{"compound": "amorphous InGaZnO4 with a low mass density of 5.24 g cm⁻³", "system": "O atom (bonded to 2 In, 1 Ga and 1 Zn; 2.99 Å from the defect) at an O vacancy holding two H (charge 0; as two H on metals; the missing O was bonded to 2 In and 2 Zn; nearest metals In at 1.9 Å, In at 2.2 Å, Zn at 2.3 Å, Zn at 2.3 Å and Ga at 3.4 Å)", "method": "DFT (r2SCAN)", "remark": "not checked against measurements; a learned potential made the glass; with the core hole its sign may differ", "initial-state O 1s binding-energy shift (relative to its element's mean in the defect-free film) [eV]": 0.03, "initial-state O 1s binding-energy shift (relative to the same atom without the defect) [eV]": -0.06}
{"compound": "amorphous In-Ga-Zn oxide (In:Ga:Zn = 4:1:1)", "system": "O atom (neighbours Ga at 1.85 Å (which has 4 O), In at 2.16 Å (6 O), In at 2.16 Å (5 O); 2.09 Å from the defect) at an O vacancy (charge +2; the missing O was bonded to 2 In and 1 Ga; nearest metals In at 2.1 Å, In at 2.2 Å, Ga at 2.2 Å, In at 3.2 Å and In at 3.9 Å)", "method": "DFT (r2SCAN)", "remark": "not checked against measurements; a learned potential made the glass; without the cell's charged background, about 0.2 eV higher per unit of positive charge; with the core hole its sign may differ", "initial-state O 1s binding-energy shift (relative to its element's mean in the defect-free film) [eV]": 0.71, "initial-state O 1s binding-energy shift (relative to the same atom without the defect) [eV]": 0.78}
{"compound": "amorphous 1:3:2 indium-gallium-zinc oxide", "system": "O atom (bonded to 2 Ga and 1 Zn; 3.10 Å from the defect) at an O vacancy holding one H (charge +1; as H on metal; the missing O was bonded to 3 Ga; nearest metals Ga at 1.7 Å, Ga at 2.0 Å, Ga at 2.2 Å, Ga at 3.5 Å and Ga at 3.5 Å)", "method": "DFT (r2SCAN)", "remark": "not checked against measurements; a learned potential made the glass; without the cell's charged background, about 0.2 eV higher per unit of positive charge; with the core hole its sign may differ", "initial-state O 1s binding-energy shift (relative to its element's mean in the defect-free film) [eV]": 0.34, "initial-state O 1s binding-energy shift (relative to the same atom without the defect) [eV]": 0.08}
{"compound": "amorphous In-Ga oxide (In:Ga = 3:1)", "system": "O atom (bonded to 2 In and 1 Ga; 3.11 Å from the defect) at an O vacancy holding one H (charge -1; as H on metal; the missing O was bonded to 4 In; nearest metals Ga at 1.6 Å, In at 2.2 Å, In at 2.3 Å, In at 2.6 Å and In at 3.7 Å)", "method": "DFT (r2SCAN)", "remark": "not checked against measurements; a learned potential made the glass; it may ionize in a larger cell; metals trap two of the electrons, and in HSE06 such forms are almost never as stable as charge +1; without the cell's charged background, about 0.2 eV higher per unit of positive charge; with the core hole its sign may differ", "initial-state O 1s binding-energy shift (relative to its element's mean in the defect-free film) [eV]": -0.17, "initial-state O 1s binding-energy shift (relative to the same atom without the defect) [eV]": -0.10}
{"compound": "a-InGaO (In:Ga = 2:1)", "system": "O atom (bonded to 3 In and 1 Ga; 3.43 Å from the defect) at interstitial H (charge +1; as a hydroxyl; nearest metals In at 2.6 Å, In at 2.6 Å, In at 2.9 Å, In at 3.2 Å and Ga at 3.4 Å)", "method": "DFT (r2SCAN)", "remark": "not checked against measurements; a learned potential made the glass; without the cell's charged background, about 0.2 eV higher per unit of positive charge; with the core hole its sign may differ", "initial-state O 1s binding-energy shift (relative to its element's mean in the defect-free film) [eV]": 0.67, "initial-state O 1s binding-energy shift (relative to the same atom without the defect) [eV]": 0.10}
{"compound": "amorphous 1:2:1 indium-gallium-zinc oxide", "system": "O atom (neighbours Ga at 1.85 Å (which has 4 O), Ga at 1.85 Å (4 O), Ga at 2.04 Å (6 O); 2.68 Å from the defect) at an O vacancy (charge +2; the missing O was bonded to 2 In and 1 Ga; nearest metals In at 2.4 Å, Ga at 2.6 Å, Ga at 2.8 Å, In at 3.0 Å and Ga at 3.2 Å)", "method": "DFT (r2SCAN)", "remark": "not checked against measurements; a learned potential made the glass; without the cell's charged background, about 0.2 eV higher per unit of positive charge; with the core hole its sign may differ", "initial-state O 1s binding-energy shift (relative to its element's mean in the defect-free film) [eV]": 0.47, "initial-state O 1s binding-energy shift (relative to the same atom without the defect) [eV]": 0.46}